Crystal & Symmetry & System & Method & Remark & Result \\
\hline
WSi$_2$ (110) (I4/mmm) deposited on ZnTiO$_3$ (0001) (R$\bar{3}$) & - & - & r2SCAN+rVV10 & - & minimum distance across the interface d$_{min}$ 2.41 Å; interface dipole Δ 0.158 eV \\
Si$_{0.21875}$Ge$_{0.78125}$/Ge$_{0.96875}$Sn$_{0.03125}$ heterojunction grown on Ge(001) & - & - & HSE06 with spin–orbit coupling & - & barrier height for electrons going from Si$_{0.21875}$Ge$_{0.78125}$ to Ge$_{0.96875}$Sn$_{0.03125}$ 0.00412 eV; barrier height for holes going from Si$_{0.21875}$Ge$_{0.78125}$ to Ge$_{0.96875}$Sn$_{0.03125}$ -0.203 eV; computed band gap of Si$_{0.21875}$Ge$_{0.78125}$ 0.813 eV; computed band gap of Ge$_{0.96875}$Sn$_{0.03125}$ 0.614 eV \\
film of W (110) on ZrO2-terminated BaZrO$_3$ (001) & - & - & r2SCAN+rVV10 with HSE06 band edges & - & φ$_{Bn}$ 1.02 eV \\
Li (110) (Im$\bar{3}$m) deposited on Ta$_2$N (10$\bar{1}$0) (P$\bar{3}$1m) & - & - & r2SCAN+rVV10 & - & ideal work of separation 2.46 J/m²; minimum distance across the interface d$_{min}$ 1.99 Å; contact potential V$_c$ -1.03 eV \\
intermetallic Zr$_2$CuGa$_3$ & Cm, No. 8 & - & r2SCAN meta-GGA & - & G-modulus 76 GPa; E-modulus 190 GPa \\
BaWO$_4$ (101) (I4$_1$/a) deposited on LaAlO$_3$ (110) (Pm$\bar{3}$m), coincidence cell 4 & - & - & r2SCAN+rVV10 & - & ideal work of separation 0.817 J/m²; minimum distance across the interface d$_{min}$ 2.24 Å; interface dipole Δ -2.53 eV \\
La (0001) (P6$_3$/mmc) deposited on Ti$_3$Al (0001) (P6$_3$/mmc) & - & - & r2SCAN+rVV10 & - & ideal work of separation 2.61 J/m²; minimum distance across the interface d$_{min}$ 2.91 Å; contact potential V$_c$ -0.996 eV \\
B2AsP & I-42d & (001) surface & r2SCAN+rVV10 & - & specific surface energy 2.2 J/m² \\
P63/mmc ZrNi3(10-10) on Fm-3m PbSe(100), fit 3 & - & - & r2SCAN+rVV10 & this method failed a lab check: work of separation & ideal work of separation 2.02 J/m² \\
MnAl (001) (P4/mmm) deposited on TiN (100) (Fm$\bar{3}$m) & - & - & r2SCAN+rVV10 & - & ideal work of separation 1.90 J/m²; minimum distance across the interface d$_{min}$ 2.05 Å \\
film of Cd (0001) (P6$_3$/mmc) on YOF (0001) (R$\bar{3}$m) & - & - & r2SCAN+rVV10 with HSE06 band edges & this method failed a lab check: a barrier's change between two metals on one substrate & φ$_{Bn}$ 2.66 eV; φ$_{Bp}$ 4.00 eV \\
Ag$_3$Sn (100) (Pmmn) deposited on BaBiO$_3$ (001) (C2/m) & - & - & r2SCAN+rVV10 & this method failed a lab check: work of separation & ideal work of separation 0.762 J/m² \\
Fm-3m ZrC(100) on Fm-3m LiI(100) & - & - & r2SCAN+rVV10 & - & minimum distance across the interface d$_{min}$ 2.23 Å; interface dipole Δ -0.254 eV \\
IrGe (001) (Pnma) deposited on Sr$_3$SnO (100) (Pm$\bar{3}$m) & - & - & r2SCAN+rVV10 & - & ideal work of separation 2.05 J/m²; minimum distance across the interface d$_{min}$ 1.94 Å; contact potential V$_c$ 1.80 eV \\
P212121 BaGeO3(001) on P63/mmc BN(0001) & - & - & r2SCAN+rVV10 & - & ideal work of separation 0.387 J/m²; minimum distance across the interface d$_{min}$ 1.57 Å; interface dipole Δ -0.859 eV \\
PbSe (110) (Fm$\bar{3}$m)/Sc$_4$C$_3$ (110) (I$\bar{4}$3d) & - & - & r2SCAN+rVV10 with HSE06 band edges & - & barrier height for holes going from PbSe to Sc$_4$C$_3$ -0.772 eV; barrier height for electrons going from Sc$_4$C$_3$ to PbSe -1.43 eV \\
TiSi$_2$ (111) (Fddd) deposited on MgO (100) (Fm$\bar{3}$m) & - & - & r2SCAN+rVV10 & this method failed a lab check: work of separation & ideal work of separation 0.556 J/m² \\
ThSe$_2$ (101) (Pnma)/ZnTe (110) (F$\bar{4}$3m) & - & - & r2SCAN+rVV10 with HSE06 band edges & - & barrier height for holes going from ThSe$_2$ to ZnTe -0.898 eV; barrier height for electrons going from ZnTe to ThSe$_2$ -1.88 eV \\
PbTe (100) (Fm$\bar{3}$m)/RbLaSe$_2$ (10$\bar{1}$4) (R$\bar{3}$m) & - & - & r2SCAN+rVV10 with HSE06 band edges & - & barrier height for holes going from PbTe to RbLaSe$_2$ 1.36 eV; barrier height for electrons going from RbLaSe$_2$ to PbTe -1.12 eV \\
Si (110) (Fd$\bar{3}$m) deposited on SrCN$_2$ (01$\bar{1}$2) (R$\bar{3}$m), coincidence cell 2 & - & - & r2SCAN+rVV10 & - & ideal work of separation 0.913 J/m²; minimum distance across the interface d$_{min}$ 1.83 Å; interface dipole Δ 3.59 eV \\
P6/mmm YSi2(10-10) on Fm-3m SnF3(100), fit 2 & - & - & r2SCAN+rVV10 & this method failed a lab check: work of separation & ideal work of separation 0.371 J/m² \\
MgO (100) (Fm$\bar{3}$m) deposited on BaF$_2$ (111) (Fm$\bar{3}$m), coincidence cell 2 & - & - & r2SCAN+rVV10 & - & ideal work of separation 0.457 J/m²; minimum distance across the interface d$_{min}$ 2.00 Å; interface dipole Δ 0.770 eV \\
copper containing dissolved platinum & - & - & r2SCAN meta-GGA & - & slope of SFE versus solute concentration 1.49 mJ/m² per at.%; SF energy of the undoped metal 51.1 mJ/m²; volume increase per atom of solute in solid solution 4.86 Å^3 \\
hafnium nitride (Hf$_5$N$_2$) & C2/c, No. 15 & - & r2SCAN meta-GGA & - & G-modulus 88 GPa; E-modulus 226 GPa \\
yttrium scandium oxide (YSc$_3$O$_6$) & Ia$\bar{3}$, No. 206 & - & DFT (PBEsol) & - & heat of formation -3.6 eV atom⁻¹ \\
film of Ag (111) (Fm$\bar{3}$m) on HfZrO$_4$ (102) (P2$_1$) [ferroelectric hafnia (210)] & - & - & r2SCAN+rVV10 with HSE06 band edges & this method failed a lab check: a barrier's change between two metals on one substrate & φ$_{Bn}$ 2.16 eV; φ$_{Bp}$ 3.56 eV \\
W$_3$Ga on top of HfO$_2$ & - & - & r2SCAN with HSE06 band edges & a learned potential made the glass; doubtful & φ$_{Bp}$ 3.95 eV \\
Pnma SrTa2O6(101) on P-421m BaSe3(100) & - & - & r2SCAN+rVV10 with HSE06 band edges & - & barrier height for holes going from SrTa$_2$O$_6$ to BaSe$_3$ -2.46 eV; barrier height for electrons going from BaSe$_3$ to SrTa$_2$O$_6$ 0.490 eV \\
V (110) (Im$\bar{3}$m) deposited on In$_2$Si$_2$O$_7$ (110) (C2/m) & - & - & r2SCAN+rVV10 & - & minimum distance across the interface d$_{min}$ 2.00 Å; interface dipole Δ 0.885 eV \\
Ti$_2$GaN (0001) (P6$_3$/mmc) deposited on Au (111) (Fm$\bar{3}$m) & - & - & r2SCAN+rVV10 & - & ideal work of separation 4.76 J/m²; minimum distance across the interface d$_{min}$ 2.78 Å; contact potential V$_c$ -0.378 eV \\
Sr2MgNi16 & R3m & - & r2SCAN meta-GGA & - & r2SCAN-calculated adhesion work of the interface with (0001) sapphire 1.46 J/m²; wetting ratio W$_a$/W$_c$ on α-Al₂O₃(0001) from the r2SCAN meta-GGA 0.44 \\
palladium chromium oxide (PdCrO$_2$) & R$\bar{3}$m, No. 166 & - & r2SCAN meta-GGA & - & compression modulus 190 GPa \\